[MACE-MPA-0 (machine-learned potential)] rhombohedral O₆TiZn₂Zr in R3̄, R3̄ configuration, 100% heteroatomic pairs: volume = 11.4 Å³/atom